DFT results

Formula, Space group, System, Theory, Remark, Result
BTe, R-3m, at 600 K, r2SCAN+rVV10, -, third-order anharmonic force in classically sampled thermal configurations as a percent of the harmonic force 20; percentage of the inverse lifetime of heat-carrying phonons due to four-phonon collisions 11; coherences' conductivity κC as a percentage of total lattice thermal conductivity 0.00
Ac2BiIrO8, #2, -, r2SCAN, -, average second-order on-site IFC of Bi atoms 392 N/m; average second-order on-site IFC of Ac atoms 174 N/m; average second-order on-site IFC of Ir atoms 712 N/m; average second-order on-site IFC of O atoms 174 N/m
MgHg2Te3, #9, p-type carriers, r2SCAN + spin-orbit coupling, "The undoped crystal's own electrons and holes change the coefficient by 10 μV/K or more up to 10¹⁸ per cm³ at 600 K and up to 10¹⁹ at 900 K, and the second set's often at heavier doping and lower temperature too. Those values, of which some even have their sign reversed, hang on the gap, and on giving electrons and holes the same relaxation time. r2SCAN usually makes a gap too narrow. HSE06 gives these bands a gap of 0.77 eV", thermopower at room temperature for a doping level of 1e+18 cm⁻³ 470 uV/K; thermopower at room temperature for a doping level of 1e+19 cm⁻³ 276 uV/K; thermopower at room temperature for a doping level of 1e+20 cm⁻³ 110 uV/K; thermopower at room temperature for a doping level of 1e+21 cm⁻³ 31 uV/K
BaGd2Se4, Pnma, at 300 K, r2SCAN+rVV10, -, κ-weighted median phonon group velocity for transport along the least conductive direction 1.2 km s⁻¹; median lifetime of heat-carrying phonons along the direction of lowest thermal conductivity 17 ps
La2Cu2O5, P42/m, at 600 K, r2SCAN, -, cutoff frequency for 50% of the phonon heat transport in 100 nm grains 65 1/cm; cutoff frequency for 90% of the phonon heat transport in 100 nm grains 310 1/cm
La5O2NS4, #12, -, r2SCAN, -, largest phonon frequency in the Brillouin zone 532 1/cm; highest long-wavelength LO phonon frequency ωLO 532 1/cm; phonon band center 211 1/cm; Debye temperature from the first moment of the phonon density of states 405 K; largest frequency gap in the phonon band structure 0 1/cm; vibrational energy at 0 K 39.3 meV/atom
Ca4AsNTe, #63, 300 K, r2SCAN+rVV10, -, frequency at which the normalised accumulated lattice thermal conductivity reaches 50% 45 1/cm; frequency at which the normalised accumulated lattice thermal conductivity reaches 90% 378 1/cm
orthorhombic CDA, -, electron carriers, HSE06 + spin-orbit coupling, -, thermopower at 900 K for a doping level of 1e+18 cm⁻³ -545 uV/K; thermopower at 900 K for a doping level of 1e+19 cm⁻³ -348 uV/K; thermopower at 900 K for a doping level of 1e+20 cm⁻³ -165 uV/K